F8 Ge1 Si1 [Amm2] by r2SCAN+D4 => V/N 14.9 Å3/atom
Cu1 Li5 O4 [P2/c], treated as non-magnetic by r²SCAN => E_f -1.71 eV/atom
Al3 La1 Pd2 [P6/mmm] by r²SCAN => E_f -0.88 eV/atom
Co1 La4 O8 [Cmmm] by r2SCAN+U => E_f -3.11 eV/atom